Calculated properties

crystal, symmetry, case, functional, electron band mass [m₀]
SiH3F, No. 14, +0.75% shear strain between [001] and [010], r2SCAN+D4, 0.90